Calculated properties

Task: estimate the rev-vdW-DF2//r2SCAN+rVV10 result for the reaction N-H* + Ru(EtCp)(NC4H4) → N-Ru(NC4H4)* + EtCpH (Ru(EtCp)(NC4H4) = (ethylcyclopentadienyl)(pyrrolyl)ruthenium) on AlN(0001) fully covered by NH2 and NH3 in a 3:1 ratio, one per top Al site (cell footprint 1.00 nm²) (remark: not checked against measurements; a structure isn't fully relaxed; the polar slab has an unscreened field).
Answer: ΔE_r for non-interacting reactants going to non-interacting products 2.48 eV and byproduct desorption energy, E_des 2.54 eV

Task: estimate the optB88-vdW//rev-vdW-DF2 result for the surface reaction CCHCHCO_ads → CHCHC_ads + CO_ads over Ru(10-11) (remark: not checked against measurements).
Answer: energy of reaction with all species adsorbed separately -0.35 eV

Task: estimate the rev-vdW-DF2 result for SiH2F* → SiHF* + H* on the Si/Ti-terminated C54-TiSi2(131) surface (lattice parameters a < b < c) (remark: not checked against measurements).
Answer: energy of reaction with all species adsorbed separately 0.11 eV

Task: estimate the rev-vdW-DF2//r2SCAN+rVV10 result for the reaction Mo(NMe2)4 → Mo(NMe2)3* + NMe2* (Mo(NMe2)4 = tetrakis(dimethylamido)molybdenum) at a full inhibitor layer of butanethiol (bound by BuSH → C4H9* + S* + ½ H2; 2.7 per nm²), less one molecule per cell, on bare tungsten(110) (cell footprint 1.48 nm²) (remark: not checked against measurements; the inhibitors move aside, over an unknown barrier).
Answer: final-state energy with products adsorbed, relative to reactants at infinite separation -1.91 eV